Simulation summary

- orthorhombic Rb2PdSe2 (Immm): hybrid DFT (HSE06) mean atomic volume 29.8 Å³/atom
- V2S3Te (P3m1): rVV10 mean atomic volume 20.2 Å³/atom
- hexagonal LaSH (P-6m2): SG4 mean atomic volume 17.5 Å³/atom
- orthorhombic In2Ga3N2As3 (Imm2): hybrid DFT (HSE06) mean atomic volume 19.5 Å³/atom